{"compound": "the gas-phase oxygen transfer MoO2Br2 + CO → MoOBr2 + CO2", "method": "ωB97M-V//ωB97X-D3(BJ)", "remark": "this method missed its lab check on activation energies", "enthalpy barrier at 298 K with respect to the free reactants on the triplet potential energy surface [kJ/mol]": 242.4}
{"compound": "gas-phase reaction AlEt2Cl + HF → AlEtFCl + C2H6", "method": "ωB97M-V//PBE0-D3(BJ)", "remark": "not checked against measurements; the reactants first form a complex; the barrier from the reactants' complex may be much higher", "enthalpy of activation, ΔH‡, at T = 298 K for a single step, with separated reactants as the zero of enthalpy [kJ/mol]": -21.8, "Δ‡G (one step, 298 K, 1 bar, from separated reactants) [kJ/mol]": 21, "Δ‡G (one step, 500 K, 1 bar, from separated reactants) [kJ/mol]": 50, "Δ‡G (one step, 700 K, 1 bar, from separated reactants) [kJ/mol]": 80}
{"compound": "gas-phase reaction HfCpCl3 + HOSiH2OSiH2OH → Hf(OSiH2OSiH2OH)CpCl2 + HCl", "system": "path: proton relay through the neighboring OH; second reactant: a molecular model of a pair of neighbouring silanols; surface modeled: silica", "method": "ωB97M-V//ωB97X-D3(BJ)", "remark": "not checked against measurements; the direct proton transfer may be lower", "singlet TS enthalpy relative to isolated reactants (T = 298 K) [kJ/mol]": -4.1}
{"compound": "gas-phase formation of CH3Si(CH3)2SiH3 and SiH3CH3 from Si(CH3)4 and Si2H6 by silylation", "method": "ωB97M-V//ωB97X-D3(BJ)", "remark": "not checked against measurements", "singlet TS enthalpy relative to isolated reactants (T = 298 K) [kJ/mol]": 343.2}
{"compound": "the gas-phase reaction TeH(SH) → Te + H2S", "method": "r2SCAN-D4//PBE0-D3(BJ)", "remark": "not checked against measurements; the products need a change of spin", "one-step enthalpic barrier at 298 K [kJ/mol]": 126.9}
{"compound": "gas-phase protolysis Pt(CH3)2(cod) + CH3OH → Pt(CH3O)(CH3)(cod) + CH4", "system": "cod: 1,5-cyclooctadiene", "method": "PW6B95-D3(BJ)//ωB97X-D3(BJ)", "remark": "the same calculation in ωB97M-V missed its lab check on activation energies", "singlet TS enthalpy relative to isolated reactants (T = 298 K) [kJ/mol]": 123.9}
{"compound": "gas-phase reaction AlH2(NEtMe) → AlH + HNEtMe", "method": "ωB97M(2)//PBE0-D3(BJ)", "remark": "not checked against measurements; the program warned about an electronic state", "one-step enthalpic barrier at 298 K [kJ/mol]": 285.9}
{"compound": "gas-phase reaction Ga(OEt)3 → GaH(OEt)2 + MeCHO", "method": "ωB97M-V//PBE0-D3(BJ)", "remark": "not checked against measurements", "one-step enthalpic barrier at 298 K [kJ/mol]": 148.9, "single-step Gibbs free energy barrier at 298 K and 1 bar [kJ/mol]": 148, "single-step Gibbs free energy barrier at 500 K and 1 bar [kJ/mol]": 147, "single-step Gibbs free energy barrier at 700 K and 1 bar [kJ/mol]": 145}